Simulation summary

* Pt4CuAl10 in I4/mmm, neutral vacant Al site (Va_Al) (site 2 of 3), periodic cell with 30 atoms: DFT (PBE) electronic DOS in a window of about ±0.4 eV centered on the Fermi energy 0.396 states/eV per atom
* HfZr2Ti3N6 in Cm, substitutional S on the N site (S_N) (next to 1 Hf, 3 Ti and 2 Zr), 16.7% S substitution: DFT (r2SCAN) electronic DOS in a window of about ±0.4 eV centered on the Fermi energy 0.398 states/eV per atom
* antifluorite dirhodium phosphide, neutral P on the Rh site (P_Rh), periodic cell with 24 atoms: DFT (PBE) electronic DOS in a window of about ±0.4 eV centered on the Fermi energy 0.330 states/eV per atom
* In3GaAs2Sb2 in Pm, Se substituting for As (5-fold site), 1 in 8: DFT (PBEsol) electronic DOS in a window of about ±0.4 eV centered on the Fermi energy 0.384 states/eV per atom
* MnInAl in Fmmm: DFT (PBEsol) electronic DOS in a window of about ±0.4 eV centered on the Fermi energy 0.643 states/eV per atom, spin polarization ratio near the Fermi energy -19.69 %, max. atomic spin moment ms 1.678 μ_B
* Ta3W4Mo in Pmm2, Nb substituting for Ta (12-fold site), 16.7% Nb: DFT (r2SCAN) electronic DOS in a window of about ±0.4 eV centered on the Fermi energy 0.722 states/eV per atom
* Co3Fe3P4 in Pmm2: DFT (LDA) electronic DOS in a window of about ±0.4 eV centered on the Fermi energy 0.958 states/eV per atom, spin polarization ratio near the Fermi energy -49.46 %, max. atomic spin moment ms 1.377 μ_B
* TiV3O8 in P2/m: DFT (PBE) electronic DOS in a window of about ±0.4 eV centered on the Fermi energy 0.449 states/eV per atom, spin polarization ratio near the Fermi energy 86.07 %, max. atomic spin moment ms 1.001 μ_B